First-principles data

Within ωB97X-D3(BJ), gas-phase CH3OH oxidative addition to the (acac)Cu fragment giving (acac)CuH(CH3O) (acac: acetylacetonate) (remark: a species has a lower, rearranged form) is found to have a Hirshfeld partial charge on Cu in the reaction product of 0.59 e.